[LC-ωPBE-D3(BJ)/SMD//B3LYP-D4] reaction of the OH⁻ ion with SiH(GeH₃)(OH)-H (a cluster model of SiGe) in water that breaks the Si-H bond, 3 additional explicit water molecules, 1 M etchant, associative mechanism (remark: this method missed its lab check; the change with temperature is unreliable): decadic logarithm of the Eyring–Polanyi rate per bond in s⁻¹ at 80 °C with etchant at 1 mol dm⁻³ = 3.8
[LC-ωPBE-D3(BJ)/SMD//B3LYP-D4] aqueous Si-N bond scission in SiF₃-NHSiH₃ (a cluster representing silicon nitride) by H₃PO₄ in the presence of H₃O⁺, associative route in 1 M pre-associated etchant with 3 extra explicit solvent waters (remark: this method missed its lab check; the change with temperature is unreliable; ωB97M-V's Si-N barriers are far below those from measured etch rates): log10 k (Eyring, per bond, k in s⁻¹, 160 °C, 1 M preassociated etchant) = 5.3
[ωB97M-V/C-PCM//B3LYP-D4] cleavage of Si(SiH₃)(OH)₂-H at the Si-H bond by HF₂⁻ in the presence of NH₄⁺ in aqueous solution, as a model of silicon, associative route in 1 M pre-associated etchant with 3 extra explicit solvent waters (remark: this method missed its lab check; the change with temperature is unreliable): log10 k (Eyring, per bond, k in s⁻¹, 80 °C, 1 M preassociated etchant) = 1.3
[r2SCAN-D4/SMD//B3LYP-D4] aqueous-phase hydrolysis of the Si-O linkage by H₃O⁺ in the Si(OSiH₃)F₂-OSiH₃ cluster representing SiO₂, 4 additional explicit water molecules, 1 M etchant, associative mechanism (remark: this method missed its lab check; the change with temperature is unreliable; probably too high, as the hydronium must stay beside the bond): decadic logarithm of the Eyring–Polanyi rate per bond in s⁻¹ at 80 °C with etchant at 1 mol dm⁻³ = 2.0, decadic logarithm of the Eyring–Polanyi rate per bond in s⁻¹ at 160 °C with etchant at 1 mol dm⁻³ = 2.1
[PBE0-D3(BJ)/SMD//B3LYP-D4] cleavage of the Si–O bond by HF in water for the SiF₃-OSiH₃ cluster model of SiO₂, 2 additional explicit water molecules, 1 M etchant, associative mechanism (remark: this method missed its lab check; the change with temperature is unreliable): decadic logarithm of the Eyring–Polanyi rate per bond in s⁻¹ at 80 °C with etchant at 1 mol dm⁻³ = 3.4
[r2SCAN-D4/SMD//B3LYP-D4] Si(OH)₃-OH + OH⁻ in water (Si-O bond cleavage), 1 extra explicit H2O, 1 M etchant, associative mechanism (remark: this method missed its lab check; the change with temperature is unreliable; with so few waters the barrier may be far off): decadic logarithm of the Eyring–Polanyi rate per bond in s⁻¹ at 80 °C with etchant at 1 mol dm⁻³ = 5.5
[DLPNO-CCSD(T)/CBS//B3LYP-D4 plus ωB97M-V/SMD solvation] aqueous-phase Si-O bond-breaking reaction between the HF₂⁻ anion and Si(OH)₃-OH, 4 additional explicit water molecules, 1 M etchant, associative mechanism (remark: this method missed its lab check; the change with temperature is unreliable): decadic logarithm of the Eyring–Polanyi rate per bond in s⁻¹ at 80 °C with etchant at 1 mol dm⁻³ = 2.9
[LC-ωPBE-D3(BJ)/SMD//B3LYP-D4] the aqueous cleavage of the Hf-N bond of Hf(OH)3-NHHf(OH)3 (a cluster model of the oxidised surface of a nitride of Hf) by water, 3 further explicit waters, in pure water, hydrolysis (remark: this method missed its lab check; the change with temperature is unreliable; the metal has fewer neighbors than in many solids, so may react far more easily than its film; the metal may hold too few waters; ωB97M-V's barriers on metals are below measured ones; forms with a further bridge, which can be much lower, were left out): log10 of the Eyring rate constant per bond (s⁻¹) in pure water at 80 °C = 1.9, log10 of the Eyring rate constant per bond (s⁻¹) in pure water at 160 °C = 3.7
[PBE0-D3(BJ)/SMD//B3LYP-D4] the aqueous cleavage of the Si-O bond of Si(NH2)3-OSiH3 (a cluster model of silicon oxynitride) by H2F3⁻, 3 further explicit waters, etchant at 1 mol/L, associative path (remark: this method missed its lab check; the change with temperature is unreliable; probably overstates the barrier, as another protonated group would leave first): decadic logarithm of the Eyring–Polanyi rate per bond in s⁻¹ at 80 °C with etchant at 1 mol dm⁻³ = 0.5
[PBE0-D3(BJ)/SMD//B3LYP-D4] aqueous-phase Si–N bond cleavage by H2O in the silicon nitride model cluster SiF₃-NHSiH₃, in neat water with 6 additional explicit waters, associative route (remark: this method missed its lab check; the change with temperature is unreliable; rough, as its top isn't a saddle; ωB97M-V's Si-N barriers are far below those from measured etch rates): log10 of the Eyring rate constant per bond (s⁻¹) in pure water at 80 °C = 7.9, log10 of the Eyring rate constant per bond (s⁻¹) in pure water at 160 °C = 7.5
[ωB97M-V/C-PCM//B3LYP-D4] cleavage of the Si–O bond by H₃PO₄ in water for the SiF₃-OSiH₃ cluster model of SiO₂, 2 additional explicit water molecules, 1 M etchant, associative mechanism (remark: this method missed its lab check; the change with temperature is unreliable): decadic logarithm of the Eyring–Polanyi rate per bond in s⁻¹ at 80 °C with etchant at 1 mol dm⁻³ = 2.2, decadic logarithm of the Eyring–Polanyi rate per bond in s⁻¹ at 160 °C with etchant at 1 mol dm⁻³ = 2.4
[PBE0-D3(BJ)/SMD//B3LYP-D4] aqueous-phase Si–N bond cleavage of Si(OSiH₃)₃–NHSiH₃ (silicon oxynitride cluster) by OH⁻ in the presence of N(CH₃)₄⁺, associative route in 1 M pre-associated etchant with 3 extra explicit solvent waters (remark: this method missed its lab check; the change with temperature is unreliable; ωB97M-V's Si-N barriers are far below those from measured etch rates): log10 k (Eyring, per bond, k in s⁻¹, 80 °C, 1 M preassociated etchant) = 4.8
[r2SCAN-D4/SMD//B3LYP-D4] OH⁻-induced Si–Si cleavage of Si(SiH₃)(OH)₂-SiH₃ in water (cluster model for Si), 1 extra explicit H2O, 1 M etchant, associative mechanism (remark: this method missed its lab check; the change with temperature is unreliable; with so few waters the barrier may be far off): decadic logarithm of the Eyring–Polanyi rate per bond in s⁻¹ at 80 °C with etchant at 1 mol dm⁻³ = 6.3
[ωB97M-V/C-PCM//B3LYP-D4] SiF₂NH(SiH₂NH)₃ ring (cluster model of silicon nitride) + F⁻ in water, cleavage of the Si-N bond of SiF₂-NH, 3 additional explicit water molecules, 1 M etchant, associative mechanism (remark: this method missed its lab check; the change with temperature is unreliable; ωB97M-V's Si-N barriers are far below those from measured etch rates): decadic logarithm of the Eyring–Polanyi rate per bond in s⁻¹ at 80 °C with etchant at 1 mol dm⁻³ = 2.6
[LC-ωPBE-D3(BJ)/SMD//B3LYP-D4] reaction in which H₂PO₄⁻ helps water split the Si–N bond of the silicon nitride model fragment SiF₃-N(SiH₃)₂ in an aqueous medium, 3 additional explicit water molecules, 1 M etchant, associative mechanism (remark: this method missed its lab check; the change with temperature is unreliable; another of the molecules may react from a side branch more easily; another path, with a much lower barrier, may be taken instead; ωB97M-V's Si-N barriers are far below those from measured etch rates): decadic logarithm of the Eyring–Polanyi rate per bond in s⁻¹ at 80 °C with etchant at 1 mol dm⁻³ = 6.0
[LC-ωPBE-D3(BJ)/SMD//B3LYP-D4] aqueous cleavage of the Si-H bond of Si(OSiH3)2(SiH3)-H (a cluster model of silicon's native oxide) by HF with H3O⁺, associative route in 1 M pre-associated etchant with 3 extra explicit solvent waters (remark: this method missed its lab check; the change with temperature is unreliable): log10 k (Eyring, per bond, k in s⁻¹, 80 °C, 1 M preassociated etchant) = -2.2
[LC-ωPBE-D3(BJ)/SMD//B3LYP-D4] aqueous cleavage of the Ge-O bond of Ge(GeH3)2(OH)-OGeH3 (a cluster model of germanium's native oxide) by H2O2 (keeping its O-O bond), 3 additional explicit water molecules, 1 M etchant, associative mechanism (remark: this method missed its lab check; the change with temperature is unreliable): decadic logarithm of the Eyring–Polanyi rate per bond in s⁻¹ at 80 °C with etchant at 1 mol dm⁻³ = -2.5
[ωB97M-V/C-PCM//B3LYP-D4] aqueous-phase cleavage by H₃PO₄ of the Ti-N bond in the nitrogen-rich titanium nitride cluster model Ti(NH₂)₃-NHTi(NH₂)₃, 3 additional explicit waters, etchant concentration 1 mol/L, via initial coordination of the entering group to the metal (remark: this method missed its lab check; the change with temperature is unreliable; the metal has fewer neighbors than in many solids, so may react far more easily than its film; the metal may hold too few waters; ωB97M-V's barriers on metals are below measured ones; forms with a further bridge, which can be much lower, were left out): decadic logarithm of the Eyring–Polanyi rate per bond in s⁻¹ at 80 °C with etchant at 1 mol dm⁻³ = 5.7, decadic logarithm of the Eyring–Polanyi rate per bond in s⁻¹ at 160 °C with etchant at 1 mol dm⁻³ = 7.1
[r2SCAN-D4/SMD//B3LYP-D4] Si–Si bond scission by aqueous OH⁻ in Si(OH)₃-Si(SiH₃)₂GeH₃ (SiGe cluster model), 3 additional explicit water molecules, 1 M etchant, associative mechanism (remark: this method missed its lab check; the change with temperature is unreliable): decadic logarithm of the Eyring–Polanyi rate per bond in s⁻¹ at 80 °C with etchant at 1 mol dm⁻³ = 4.1
[ωB97M-V/C-PCM//B3LYP-D4] cleavage of the In–N bond by HF in water for the In(OH)₂(H₂O)-NHIn(OH)₂(H₂O) cluster model of InN, 3 additional explicit waters, etchant concentration 1 mol/L, via initial coordination of the entering group to the metal (remark: this method missed its lab check; the change with temperature is unreliable; the metal has fewer neighbors than in many solids, so may react far more easily than its film; the metal may hold too few waters; ωB97M-V's barriers on metals are below measured ones; forms with a further bridge, which can be much lower, were left out): decadic logarithm of the Eyring–Polanyi rate per bond in s⁻¹ at 80 °C with etchant at 1 mol dm⁻³ = 4.1
[LC-ωPBE-D3(BJ)/SMD//B3LYP-D4] the aqueous cleavage of the Si-Sb bond of Si(OH)3-SbH2 (a cluster model of antimony-doped silicon) by OH⁻, 3 further explicit waters, etchant at 1 mol/L, associative path (remark: this method missed its lab check; the change with temperature is unreliable): decadic logarithm of the Eyring–Polanyi rate per bond in s⁻¹ at 80 °C with etchant at 1 mol dm⁻³ = 4.6
[DLPNO-CCSD(T)/CBS//B3LYP-D4 plus ωB97M-V/SMD solvation] water attack on cluster-modeled SiO₂ (Si(OSiH₃)F₂-OSiH₃) with Si-O bond rupture in aqueous solution, in neat water with 2 additional explicit waters, associative route (remark: this method missed its lab check; the change with temperature is unreliable): log10 of the Eyring rate constant per bond (s⁻¹) in pure water at 80 °C = 0.6, log10 of the Eyring rate constant per bond (s⁻¹) in pure water at 160 °C = 1.0
[r2SCAN-D4/SMD//B3LYP-D4] the aqueous cleavage of the Si-N bond of SiF3-N(SiH3)2 (a cluster model of silicon nitride) by H3PO4, no further explicit waters, etchant at 1 mol/L, associative path (remark: this method missed its lab check; the change with temperature is unreliable; ωB97M-V's Si-N barriers are far below those from measured etch rates): decadic logarithm of the Eyring–Polanyi rate per bond in s⁻¹ at 80 °C with etchant at 1 mol dm⁻³ = 6.3, decadic logarithm of the Eyring–Polanyi rate per bond in s⁻¹ at 160 °C with etchant at 1 mol dm⁻³ = 5.8
[PBE0-D3(BJ)/SMD//B3LYP-D4] wet-chemical scission of the tin silicate model compound Sn(OH)₃–OSi(OH)₃ at its Sn–O linkage by HF combined with H₃O⁺ in aqueous medium, explicit solvation by 3 extra waters, 1 molar etchant in preassociated form, bond from metal to entering group formed first (remark: this method missed its lab check; the change with temperature is unreliable; the metal has fewer neighbors than in many solids, so may react far more easily than its film; the metal may hold too few waters; ωB97M-V's barriers on metals are below measured ones; forms with a further bridge, which can be much lower, were left out): log10 k (Eyring, per bond, k in s⁻¹, 80 °C, 1 M preassociated etchant) = 2.5
[PBE0-D3(BJ)/SMD//B3LYP-D4] Hf-N scission by OH⁻ at an oxidized Hf nitride surface (aqueous, cluster model Hf(OH)₃-NHHf(OH)₃), extra explicit H2O: 3, etchant: 1 mol/L, reaction type: hydrolysis (remark: this method missed its lab check; the change with temperature is unreliable; the metal has fewer neighbors than in many solids, so may react far more easily than its film; the metal may hold too few waters; ωB97M-V's barriers on metals are below measured ones; forms with a further bridge, which can be much lower, were left out): decadic logarithm of the Eyring–Polanyi rate per bond in s⁻¹ at 80 °C with etchant at 1 mol dm⁻³ = 5.0
[PBE0-D3(BJ)/SMD//B3LYP-D4] aqueous H₂O₂ + F⁻ oxidation of the Si–C bond of Si(OSiH₃)₂(OH)–CH₃, a cluster model of low-κ OSG, extra explicit H2O: 3, etchant: 1 M and preassociated, oxidation: multistep (remark: this method missed its lab check; the change with temperature is unreliable): log10 k (Eyring, per bond, k in s⁻¹, 80 °C, 1 M preassociated etchant) = -10.5
[DLPNO-CCSD(T)/CBS//B3LYP-D4 plus ωB97M-V/SMD solvation] F⁻-mediated splitting of SiH₂(GeH₃)-GeH₃ (SiGe model cluster) at its Si–Ge bond under aqueous conditions, 1 M etchant, no further explicit water, associative path (remark: this method missed its lab check; the change with temperature is unreliable; rough, as its top isn't a saddle; with so few waters the barrier may be far off; ωB97M-V's barriers for Ge and SiGe are far above those from measured etch rates): decadic logarithm of the Eyring–Polanyi rate per bond in s⁻¹ at 80 °C with etchant at 1 mol dm⁻³ = 8.7
[r2SCAN-D4/SMD//B3LYP-D4] Si–Si bond cleavage by water in the Si cluster model Si(SiH₃)F₂-SiH₃ in the aqueous phase, 1 extra explicit H2O, pure water, direct path, no adduct (remark: this method missed its lab check; the change with temperature is unreliable): log10 of the Eyring rate constant per bond (s⁻¹) in pure water at 80 °C = -3.4, log10 of the Eyring rate constant per bond (s⁻¹) in pure water at 160 °C = -1.7
[PBE0-D3(BJ)/SMD//B3LYP-D4] reaction of OH⁻(aq) with the low-k SiOCH model cluster Si(CH₃)(OH)₂-OSiH₃ that cleaves the Si–O bond, 6 additional explicit water molecules, 1 M etchant, associative mechanism (remark: this method missed its lab check; the change with temperature is unreliable): decadic logarithm of the Eyring–Polanyi rate per bond in s⁻¹ at 80 °C with etchant at 1 mol dm⁻³ = 2.7
[ωB97M-V/C-PCM//B3LYP-D4] rupture of the Si–N bond of Si(NH₂)(OH)₂-NH₂ (a molecular model of silicon nitride) by the OH⁻ anion together with the N(CH₃)₄⁺ cation in water, associative route in 1 M pre-associated etchant with 3 extra explicit solvent waters (remark: this method missed its lab check; the change with temperature is unreliable; ωB97M-V's Si-N barriers are far below those from measured etch rates): log10 k (Eyring, per bond, k in s⁻¹, 80 °C, 1 M preassociated etchant) = 4.8
[DLPNO-CCSD(T)/CBS//B3LYP-D4 plus ωB97M-V/SMD solvation] Si–Cl bond scission by HF₂⁻(aq) in the Si(SiH₃)₃–Cl cluster representing a halogen-etched Si surface, 1 M etchant, no further explicit water, associative path (remark: this method missed its lab check; the change with temperature is unreliable; rough, as its top isn't a saddle; with so few waters the barrier may be far off): decadic logarithm of the Eyring–Polanyi rate per bond in s⁻¹ at 80 °C with etchant at 1 mol dm⁻³ = 7.7
[LC-ωPBE-D3(BJ)/SMD//B3LYP-D4] the aqueous cleavage of the Si-N bond of Si(OH)3-NH2 (a cluster model of silicon nitride) by HF, no further explicit waters, etchant at 1 mol/L, associative path (remark: this method missed its lab check; the change with temperature is unreliable; ωB97M-V's Si-N barriers are far below those from measured etch rates): decadic logarithm of the Eyring–Polanyi rate per bond in s⁻¹ at 80 °C with etchant at 1 mol dm⁻³ = 9.2